## Gd-Cu-Pb compound GdCuPb (P6<sub>3</sub>/mmc)
PBEsol results
remark: doubtful
electronic density of states near the Fermi level (within about 0.2 eV): 0.406 states/eV per atom
spin polarization around the Fermi energy: -16.46 %

## WCrN (P4/nmm), +2% uniaxial strain along [110], other dimensions held
PBEsol results
electronic density of states near the Fermi level (within about 0.2 eV): 0.519 states/eV per atom
strain-induced change in total energy: 8.651 meV/atom
uniaxial stress (+ tensile, − compressive): 13.25 GPa

## Mg-Cu compound MgCu<sub>2</sub> (I4/mmm), -3% strain applied along the [100] axis
PBE+D3(BJ) results
electronic density of states near the Fermi level (within about 0.2 eV): 0.309 states/eV per atom
mean Fermi velocity ⟨v<sub>F</sub>⟩: 10.62 10⁵ m/s
uniaxial stress (+ tensile, − compressive): 0.573 GPa

## Pt-Cu-Al compound PtCuAl (F-43m)
PBE results
electronic density of states near the Fermi level (within about 0.2 eV): 0.366 states/eV per atom
mean Fermi velocity ⟨v<sub>F</sub>⟩: 8.453 10⁵ m/s
G<sub>H</sub>: 6.65 GPa
Young's modulus E in the Hill approximation: 19.61 GPa
second-order elastic constant C<sub>11</sub>: 136.5 GPa
second-order elastic constant C<sub>12</sub>: 123.2 GPa

## cobalt platinum nickel germanide (CoPt<sub>2</sub>NiGe<sub>4</sub>) (Pm)
r2SCAN+rVV10 results
electronic density of states near the Fermi level (within about 0.2 eV): 0.354 states/eV per atom

## RuNiGe4 (R-3m), +1% uniaxial strain along [11-20]
r2SCAN results
electronic density of states near the Fermi level (within about 0.2 eV): 0.431 states/eV per atom

## lead nickel tin sulfide (PbNi<sub>3</sub>SnS<sub>2</sub>) (R-3m), (0001) biaxial strain, ε = -1.2%
PBE results
electronic density of states near the Fermi level (within about 0.2 eV): 0.540 states/eV per atom
strain-induced change in total energy: 1.907 meV/atom
mean in-plane normal stress in the tension-positive convention: -1.259 GPa

## bismuth vanadium selenide (BiVSe<sub>4</sub>) (P-6m2)
LDA results
electronic density of states near the Fermi level (within about 0.2 eV): 0.700 states/eV per atom
spin polarization around the Fermi energy: -24.94 %
largest atomic spin magnetic moment: 0.759 Bohr magnetons

## W-Re compound WRe (Cmmm), (100) biaxial strain, ε = +2%
PBEsol results
electronic density of states near the Fermi level (within about 0.2 eV): 0.859 states/eV per atom
mean Fermi velocity ⟨v<sub>F</sub>⟩: 6.638 10⁵ m/s
strain-induced change in total energy: 16.91 meV/atom
mean in-plane normal stress in the tension-positive convention: 8.388 GPa

## indium aluminum oxide (InAlO<sub>3</sub>) (R3m)
TPSS results
remark: doubtful
electronic density of states near the Fermi level (within about 0.2 eV): 0.149 states/eV per atom

## L10 AgAu (P4/mmm), +2% strain applied along the [100] axis
optB88-vdW results
electronic density of states near the Fermi level (within about 0.2 eV): 0.293 states/eV per atom
mean Fermi velocity ⟨v<sub>F</sub>⟩: 12.47 10⁵ m/s
strain-induced change in total energy: 0.960 meV/atom
uniaxial stress (+ tensile, − compressive): 0.913 GPa

## ordered Ta<sub>0.5</sub>Nb<sub>0.5</sub>C (P4/mmm)
PBEsol results
electronic density of states near the Fermi level (within about 0.2 eV): 0.332 states/eV per atom
mean Fermi velocity ⟨v<sub>F</sub>⟩: 8.647 10⁵ m/s